First-principles data

Crystal, Symmetry, Case, Functional, Remark, Result, experiment
La3ScAs4, "Pm-3m, cubic", -, PET-OMAD-S (machine-learned potential), -, formation energy -1.30 eV per atom, -
wurtzite AlN, -, +2% biaxial (0001) strain at constant perpendicular cell length, HSE06 hybrid DFT, -, calculated smallest direct gap 5.014 eV, "unstrained AlN (2H, P63mc): band gap = 6.2 eV (direct)"
Mg3SbAs, C2/m, -, DFT-LDA, -, electron effective mass 0.24 electron masses, -
Sc2Al, P63/mmc, -, r2SCAN meta-GGA, without LO-TO splitting, highest zone-center phonon 309 cm⁻¹, -